First-principles data

amorphous ternary oxide containing gallium and zinc in a mole ratio of 5 to 1, Ga atom (bonded to 4 O; 3.82 Å from the defect) at an O vacancy (charge 0; the missing O was bonded to 2 Ga and 1 Zn; nearest metals Ga at 1.6 Å, Ga at 1.7 Å, Zn at 2.6 Å, Ga at 3.0 Å and Ga at 3.3 Å) / DFT (r2SCAN) (remark: not checked against measurements; a learned potential made the glass; with the core hole its sign may differ) / initial-state Ga 1s core-level shift (CLS) from the mean Ga binding energy in the defect-free film: 0.08 eV / ΔEB(Ga 1s, initial state) with respect to the same site in the defect-free cell: -0.10 eV